DFT results

formula, space group, system, method, remark, result
bare Si(001)-2×1, -, "band of the Ge-N stretch of NH2 bonded to Ge (mixed with the wag of NH2 bonded to Ge; one mode per cell) at the reacting site after the step NH3(g) → NH2* + H* (at neighbouring atoms of two dimers in one row (bare Ge and bare Ge)), 2.4 nm² cell", r2SCAN+rVV10, not checked against measurements; the product may have lower forms, per-cell infrared absorption intensity for light polarized normal to the surface 46 km/mol
corundum (aluminium oxide), -, "complex of a Ge-for-Al substitution and a Zr-for-Al substitution (Ge_Al–Zr_Al), in its lowest form at each charge", HSE06, the supercell may bias an open shell's anisotropy; not checked against measurements, "lowest principal elastic dipole moment at charge -1 and E_F = E_v (positive sign: defect expands the lattice) 19.4 eV; elastic dipole tensor, middle principal component, q = -1, E_F at VBM, positive if the defect expands the lattice 48.8 eV; elastic dipole tensor, max. principal value (q = -1, E_F at VBM, > 0 for expansion) 48.8 eV"
dinickel silicide, #62, "iridium impurity atoms dissolved, rich limits set by the pure elements or spontaneous vacancies, ignoring other compounds", optB86b-vdW on r2SCAN geometries, the same calculation in r2SCAN missed its lab check, "Q (V_Ni mechanism, equilibrium, Ni-rich, from the most stable site) 2.38 eV; Q (V_Ni mechanism, equilibrium, Si-rich, from the most stable site) 1.58 eV"
indium cluster (n = 3) on a monolayer MoSe2 support, -, "lowest form found, unreacted with the surface", PBEsol, the same calculation in r2SCAN+rVV10 missed its lab check, energy per atom to break the cluster up completely into isolated adatoms on the surface 0.37 eV; dissociation energy for loss of one atom as an isolated adatom 0.75 eV; cluster binding energy per atom with respect to atoms in vacuum (> 0 if bound) 1.58 eV
the reaction Ti(N(CH3)2)2Cl2* + SiCl3* → Ti(N(CH3)2)2Cl* + SiCl4* on Si/Ti-terminated Ti5Si3(0001), -, -, rev-vdW-DF2, this method puts whole depositions too far uphill; the program warned about an electronic state, reaction energy at infinite separation of the adsorbed species 1.07 eV
bare rutile SnO2(110), -, "ordered monolayer of the thiol C6HF5S (R-SH → RS* + H*, R = pentafluorophenyl, H* on a surface anion), 1.86 molecules per nm², 2 per cell", rev-vdW-DF2, this kind of calculation missed its lab check; sensitive to the slab's thickness, "monolayer thickness (top atom of the uncoated surface to top atom of the molecules, excluding H) 3.8 Å"
"aqueous Si(CH2SiH3)(OH)2-NHSiH3 + H2PO4⁻ reaction (Si–N cleavage, SiCN cluster model)", -, "3 further explicit waters, etchant at 1 mol/L, associative path", ωB97M-V/SMD//B3LYP-D4, this method missed its lab check; ωB97M-V's Si-N barriers are far below those from measured etch rates, "overall free-energy barrier ΔG‡ (25 °C, largest climb from the reactants or any earlier minimum) 63.4 kJ mol⁻¹; per-bond log10 TST rate (rate in s⁻¹) for 1 M etchant at T = 25 °C 1.7; Eyring log(k_2/M⁻¹ s⁻¹) per bond at 25 °C and infinite dilution 1.7"
S vacancy in the near-interface region of amorphous SiO2 on a single MoS2 layer, -, "1.5 Å into the monolayer MoS2 from interface 1, at a site bonded to 3 Mo", r2SCAN+rVV10, one site in one model; shallow levels aren't counted; a broken-symmetry spin state, q_stable at E_F = E_V(monolayer MoS2) 0.00 e; stable charge state with the Fermi level at the conduction band minimum of monolayer MoS2 -1 e
osmium, #194, mode I cleavage on (10-10), r2SCAN, this method missed its lab check; r2SCAN probably overstates the clean faces' magnetism; leaves out plastic flow and lattice trapping, "minimum Griffith mode-I fracture toughness over crack-front directions 2.30 MPa m^0.5; ideally brittle (Griffith) mode I toughness, maximised over crack front orientation 2.31 MPa m^0.5"
Ru(0001) with no preadsorbed species, -, "band of the symmetric In-C stretch of CH3 bonded to In (one mode per cell) at the reacting site after the step InMe3 → InMe2* + Me*, 1.0 nm² cell", rev-vdW-DF2, such values missed their lab check in r2SCAN+rVV10; the product may have lower forms, vibrational frequency in the harmonic approximation 433 cm-1
"fluorinated bixbyite Y2O3(111), with 9.3 F per nm²", -, "etch step *YF2 + *O + HF(g) + H2O(g) → *YF2-F + *O-H + H2O(g) (HF splitting its H-F bond over YF2 and O, with H2O as the proton's relay), at a site with one Y that starts bonded to O at 2.20, O at 2.22, O at 2.28, O at 2.33, F at 2.29 and F at 2.38 Å, 1.94 nm² cell", r2SCAN+rVV10, "the surface has many forms, and lower ones may exist", ZPE contribution to E_coads of both molecules before reaction 0.18 eV; ZPE contribution to the overall reaction energy (reactants and products both separated) 0.11 eV
zinc-blende Si0.5Ge0.5, -, "complex of a P-for-Ge substitution and a Si vacancy defect (P_Ge–Vac_Si), an ordered alloy, net spin 0 μB at charge +1 and 1 μB at charge 0", HSE06, -, configuration-coordinate difference ΔQ between the q = +1 and q = 0 equilibrium geometries 2.61 amu^½ Å; largest single-atom relaxation between charge states +1 and 0 0.23 Å